First-principles data

| compound | space group | system | theory | remark | heat of formation [eV/atom] |
|---|---|---|---|---|---|
| WMoS2Se2 | P2/m | sheet, 1 layer | r2SCAN+D3(BJ)-ATM+SOC | doubtful: it includes the strain energy of another functional's geometry | -0.77 |